Computed values

Ir7In in Fm-3m by r2SCAN meta-GGA → crystal density 20.57 g/cm3, mean distance to the closest neighbouring atom 2.752 Å, lattice parameter a 7.784 Å, mean bond length between the In site and its 12 nearest neighbours 2.752 Å
FeRuPd2 in P3m1 by GGA-PBEsol → crystal density 11.45 g/cm3, mean distance to the closest neighbouring atom 2.559 Å, lattice parameter a 2.676 Å, lattice constant c 8.644 Å, mean bond length between the Ru site and its 12 nearest neighbours 2.647 Å
Hf2Pd2SiGe3 in Amm2 by r2SCAN meta-GGA → crystal density 9.877 g/cm3, mean distance to the closest neighbouring atom 2.502 Å, lattice parameter a 4.008 Å, b-axis length 3.671 Å, lattice constant c 18.64 Å, mean bond length between the Pd site and its 5 nearest neighbours 2.503 Å
CsMg3ZnBiAs2 in Pmm2 by HSE06 hybrid DFT → crystal density 4.588 g/cm3, mean distance to the closest neighbouring atom 2.816 Å, lattice parameter a 4.460 Å, b-axis length 4.552 Å, lattice constant c 11.23 Å, mean bond length between the Bi site and its 8 nearest neighbours 2.952 Å
LaLuBi2 in P4/mmm by r2SCAN meta-GGA → crystal density 9.048 g/cm3, mean distance to the closest neighbouring atom 3.224 Å, lattice parameter a 4.564 Å, lattice constant c 6.448 Å, mean bond length between the Bi site and its 6 nearest neighbours 3.226 Å
C5H4P2O3Se2 in P-1 by HSE06+D3 → crystal density 2.219 g/cm3, mean distance to the closest neighbouring atom 1.389 Å, lattice parameter a 6.454 Å, b-axis length 8.060 Å, lattice constant c 10.15 Å, mean bond length between the P site and its 2 nearest neighbours 1.411 Å
C4H9NO4Se in Pc by HSE06+D3 → crystal density 1.897 g/cm3, mean distance to the closest neighbouring atom 1.152 Å, lattice parameter a 7.195 Å, b-axis length 4.887 Å, lattice constant c 12.02 Å, angle between the a and c axes of the conventional cell 117.5 deg
Lu2ZnGe2 in Immm by r2SCAN meta-GGA → crystal density 9.396 g/cm3, mean distance to the closest neighbouring atom 2.710 Å, lattice parameter a 4.035 Å, b-axis length 5.816 Å, lattice constant c 8.442 Å, mean bond length between the Ge site and its 3 nearest neighbours 2.578 Å
YAgCd in C2/m by GGA-PBEsol → crystal density 7.822 g/cm3, mean distance to the closest neighbouring atom 2.916 Å, lattice parameter a 10.60 Å, b-axis length 4.801 Å, lattice constant c 6.551 Å, angle between the a and c axes of the conventional cell 128.0 deg
Sr4AsBr5 in C2/m by r2SCAN meta-GGA → crystal density 3.740 g/cm3, mean distance to the closest neighbouring atom 3.094 Å, lattice parameter a 19.38 Å, b-axis length 4.532 Å, lattice constant c 8.744 Å, angle between the a and c axes of the conventional cell 107.5 deg
Pr2ZrO2 in I4/mmm by GGA-PBEsol (remark: doubtful: the cells may be in different spin or electronic states, so their differences needn't come from the stated change) → crystal density 6.431 g/cm3, mean distance to the closest neighbouring atom 2.535 Å, lattice parameter a 3.897 Å, lattice constant c 13.77 Å
TaTiSi in P4/nmm by r2SCAN meta-GGA → crystal density 8.603 g/cm3, mean distance to the closest neighbouring atom 2.604 Å, lattice parameter a 3.739 Å, lattice constant c 7.093 Å, mean bond length between the Ta site and its 8 nearest neighbours 2.674 Å
Li2SiSe3 in Cmc2_1 by r2SCAN meta-GGA → crystal density 3.359 g/cm3, mean distance to the closest neighbouring atom 2.344 Å, lattice parameter a 12.21 Å, b-axis length 7.110 Å, lattice constant c 6.353 Å, mean bond length between the Li site and its 4 nearest neighbours 2.565 Å
TiMoCN in R3m by r2SCAN meta-GGA → crystal density 7.026 g/cm3, mean distance to the closest neighbouring atom 2.124 Å, lattice parameter a 3.035 Å, lattice constant c 15.10 Å, mean bond length between the Ti site and its 6 nearest neighbours 2.130 Å
Al5As2Sb3 in R3m by r2SCAN meta-GGA → crystal density 4.027 g/cm3, mean distance to the closest neighbouring atom 2.547 Å, lattice parameter a 4.229 Å, lattice constant c 51.91 Å, mean bond length between the Al site and its 4 nearest neighbours 2.594 Å
CsKZnPb in Ama2 by GGA-PBEsol → crystal density 4.659 g/cm3, mean distance to the closest neighbouring atom 3.221 Å, lattice parameter a 6.747 Å, b-axis length 8.232 Å, lattice constant c 11.41 Å, mean bond length between the Zn site and its 2 nearest neighbours 2.656 Å